Simulation summary

compound; case; theory; remark; ¹⁷O C_Q [MHz]; quadrupolar asymmetry parameter η_Q
amorphous form of InGaZnO₄; "O atom (neighbours Ga at 1.84 Å (which has 4 O), Zn at 1.95 Å (4 O), In at 2.09 Å (5 O); 2.58 Å from the defect) at an O vacancy holding one H (charge +1; as H on metal; the missing O was bonded to 1 In, 1 Ga and 1 Zn; nearest metals Zn at 2.0 Å, Ga at 2.0 Å, In at 2.5 Å, Ga at 2.7 Å and Ga at 3.1 Å)"; HSE06 on r2SCAN geometries; "such values missed their lab check; a learned potential made the glass"; 5.40; 0.32